Computed values

dissociative ionization of gaseous AsOCl3 into AsOCl2 + Cl⁺ + 2 e⁻ by electron impact by ωB97M-V//ωB97X-D3(BJ) (remark: not checked against measurements) → thermodynamic threshold energy at 0 K 15.80 eV
gas-phase dissociative ionization e⁻ + Hdmae → (CH3)2NCHCH2OH⁺ + H + 2 e⁻, parent molecule: 2-dimethylaminoethanol by PBE0-D3(BJ)//ωB97X-D3(BJ) → thermodynamic threshold energy at 0 K 9.10 eV